| formula | case | functional | remark | log10 of the uptake rate on Cu(111) over that on SiO2 (250 °C) | log10 of the uptake rate on Cu(111) over that on SiO2 (350 °C) |
|---|---|---|---|---|---|
| bare Cu(111) surface relative to amorphous SiO2 with 4.1 OH nm⁻² | initial uptake of HfI4 after the inhibitor 3-hexyne (100 Pa; a layer with a one-molecule gap in each cell wherever it stays), precursor at 10 Pa | transition-state theory on r2SCAN+rVV10 (no better than guessing on published processes) | this method missed its lab check on sticking probabilities; first steps on ideal surfaces, not a film's selectivity; one patch of a glass that a learned potential made; the reference surface relaxed to a lower form; the slab has a lower form; this approach missed its lab check on selectivity; uptake on Cu(111) may be too high | 0.0 | 0.0 |